α-quartz SiO2 in P3221 / DFT-PBE / energy relative to the C2/c structure 5.26 meV/atom